Computed values

hexagonal ScPtIn (P-62m), spin polarization neglected / r2SCAN / ρ 10.12 g/cm3 / atomization energy per atom 5.06 eV per atom / DOS at E_F 0.75 per eV per atom
hexagonal BaTiS3 (P63/mmc) / r²SCAN+rVV10 / ρ 4.10 g/cm3 / E_hull (compound itself excluded from the hull) 11 meV atom⁻¹ / atomization energy per atom 5.24 eV per atom
rhombohedral Zn3FeScO6 (R3m) / r²SCAN+U / ρ 5.10 g/cm3 / E_hull (compound itself excluded from the hull) 21 meV atom⁻¹
tetragonal AgCu2TaTe4 (P-42m) / r²SCAN+D3 / ρ 6.98 g/cm3 / E_hull (compound itself excluded from the hull) -5 meV atom⁻¹
monoclinic KMn2O4 (P21/m) / r2SCAN / ρ 3.79 g/cm3 / E_hull (compound itself excluded from the hull) -24 meV atom⁻¹ / atomization energy per atom 4.75 eV per atom
Mg3ZrAu4 (Im-3m) / r2SCAN / ρ 10.78 g/cm3 / E_hull (compound itself excluded from the hull) 82 meV atom⁻¹ / atomization energy per atom 3.61 eV per atom / DOS at E_F 0.56 per eV per atom
monoclinic NbSiCl8 (C2/m) / r²SCAN+rVV10 / ρ 2.58 g/cm3 / E_hull (compound itself excluded from the hull) 11 meV atom⁻¹ / atomization energy per atom 3.76 eV per atom
SmPdAs (P-62m) / PBE / ρ 9.00 g/cm3 / E_hull (compound itself excluded from the hull) 21 meV atom⁻¹ / DOS at E_F 0.11 per eV per atom
cubic FeCo (Fd-3m) / r2SCAN / ρ 8.40 g/cm3 / E_hull (compound itself excluded from the hull) 120 meV atom⁻¹ / atomization energy per atom 4.79 eV per atom / DOS at E_F 0.64 per eV per atom; vs experimental value: FeCo (wairauite, Pm-3m): density 8.23 g/cm³ (calculated from X-ray cell)
cubic Sc2ZnGa (Fm-3m) / PBE / ρ 4.97 g/cm3 / E_hull (compound itself excluded from the hull) -21 meV atom⁻¹ / atomization energy per atom 3.51 eV per atom / DOS at E_F 0.74 per eV per atom
tetragonal La2Au3Zn3Sb2 (P-4m2) / r2SCAN / ρ 9.64 g/cm3 / E_hull (compound itself excluded from the hull) 128 meV atom⁻¹ / atomization energy per atom 3.39 eV per atom / DOS at E_F 0.44 per eV per atom
rhombohedral LaNi12B6 (R-3m) / PBE / ρ 7.66 g/cm3 / E_hull (compound itself excluded from the hull) -60 meV atom⁻¹ / atomization energy per atom 5.60 eV per atom / DOS at E_F 0.54 per eV per atom
CsAlSiS4 (I-4) / r²SCAN+rVV10 / ρ 2.75 g/cm3 / E_hull (compound itself excluded from the hull) -33 meV atom⁻¹ / atomization energy per atom 4.36 eV per atom
trigonal Ni2Fe(CN)6 (P-31m) / r2SCAN / ρ 2.99 g/cm3 / E_hull (compound itself excluded from the hull) 291 meV atom⁻¹ / atomization energy per atom 5.64 eV per atom; vs experimental value: Ni2Fe(CN)6 (phase not stated): density 1.892 g/cm³
La2Y2N2S3 (C2/m), no spin / PBE / ρ 4.70 g/cm3 / atomization energy per atom 6.01 eV per atom
trigonal V2B4O7(BO3) (P321) / PBE / ρ 3.29 g/cm3 / E_hull (compound itself excluded from the hull) 63 meV atom⁻¹ / atomization energy per atom 6.56 eV per atom / DOS at E_F 0.10 per eV per atom
ZrNiSn (P63/mmc) / r2SCAN / ρ 8.18 g/cm3 / atomization energy per atom 5.03 eV per atom / DOS at E_F 0.433 per eV per atom; vs experimental value: ZrNiSn (MgAgAs type, F-43m): density 7.81 g/cm³ (X-ray density, X-ray powder diffraction)
RbKSe (F-43m) / r²SCAN+rVV10 / ρ 2.83 g/cm3 / E_hull (compound itself excluded from the hull) 34 meV atom⁻¹ / atomization energy per atom 2.75 eV per atom
monoclinic NaCrTi2O6 (Cm) / r²SCAN+U / ρ 3.44 g/cm3 / E_hull (compound itself excluded from the hull) 53 meV atom⁻¹
orthorhombic KBaBiSnTe5 (Cmc21) / r²SCAN+rVV10 / ρ 5.67 g/cm3 / atomization energy per atom 3.26 eV per atom / DOS at E_F 0.01 per eV per atom
monoclinic palladium(III) chloride (C2/m) / r²SCAN+rVV10 / ρ 4.10 g/cm3 / E_hull (compound itself excluded from the hull) 42 meV atom⁻¹ / atomization energy per atom 2.69 eV per atom
orthorhombic W2Ru5B3 (Cmc21) / r2SCAN / ρ 12.82 g/cm3 / E_hull (compound itself excluded from the hull) 49 meV atom⁻¹ / atomization energy per atom 6.80 eV per atom / DOS at E_F 0.65 per eV per atom
tetragonal SrAlSnH (P4/nmm) / r2SCAN / ρ 4.40 g/cm3 / E_hull (compound itself excluded from the hull) 67 meV atom⁻¹ / atomization energy per atom 3.22 eV per atom / DOS at E_F 0.17 per eV per atom
rhombohedral TiNi3 (R-3m) / r2SCAN / ρ 8.16 g/cm3 / E_hull (compound itself excluded from the hull) -93 meV atom⁻¹ / atomization energy per atom 5.12 eV per atom / DOS at E_F 0.24 per eV per atom